Simulation summary

Crystal, Symmetry, System, Functional, Remark, Vacuum work function [eV]
Al4FeLa, Pmma, "(001) facet, 20.7 Å film", AM05, -, 2.6
CNbTi2, -, "thin (100)-oriented layer, about 10 Å thick (on the ordered crystal's own axes)", PBEsol, -, 4.1
O4RuW, Cmmm, "(100) facet, 6.8 Å film", PBEsol, -, 5.7
Fe5Pd4Pt, P4/mmm, "(110) facet, 7.6 Å film", r2SCAN, -, 4.6
CrMn3V4, P4/mmm, "(110) facet, 10.1 Å film", r2SCAN, -, 4.8
Nb2RuTa2, I4/mmm, "(101) facet, 9.4 Å film", r2SCAN, -, 3.4
Ag3RhZn4, P4/mmm, "(110) facet, 6.5 Å film", r2SCAN+D3(BJ)-ATM, -, 4.5
MgZr3Rh4, R-3m, "(11-20) surface, 6.8 Å film", HSE03, -, 4.1
AuC2Ti4Zn, P-6m2, "(11-20) facet, 6.1 Å film", HISS, -, 3.3
Co2Ga3Ti3, P-62m, "(10-10) facet, 22.8 Å film", r2SCAN, -, 4.1
LaNiGe, P4/nmm, "(100) surface, 6.3 Å film", r2SCAN, -, 2.6
Ga2IrTi5, I4/mmm, "(100) facet, 6.8 Å film", MS1, -, 4.4
SrZnGa2, Cmcm, "(010) surface, 10.6 Å film", HSE06, -, 2.7
Cl6LiTiTl2, P-3m1, "(10-10) facet, 17.8 Å film", LDA, -, 4.3
MgPd2Sc3, P4/mmm, "(110) facet, 7.1 Å film", PBEsol, -, 3.7
BaIn4IrRh2, R-3m, "(10-10) facet, 6.5 Å film", LDA, -, 3.6
NbPdSi, Pnma, "(010) facet, 5.6 Å film", r2SCAN, -, 4.5
Mg5Y, -, "thin (101)-oriented layer, about 13 Å thick ({301} on the underlying tetragonal axes)", r2SCAN, -, 3.6
Ca5LaN4, C2/m, "(100) facet, 22.7 Å film", PBEsol, -, 3.1
Mg4Au3As, R-3m, "(10-10) surface, 5.3 Å film", PBEsol, -, 4.2
Ga3NAsSb, Imm2, "(010) surface, 3.9 Å film", MS-PBEl, doubtful, 4.0
Ge2MnSc2, P4/mbm, "(100) facet, 13.0 Å film", r2SCAN, not the ground state, 3.3
Al4NiSi2Y2, I4/mmm, "(001) facet, 9.5 Å film", vdW-DF2, -, 3.1
Cu4Pd7Ti, P-3m1, "(10-10) facet, 3.7 Å film", PBEsol, -, 4.8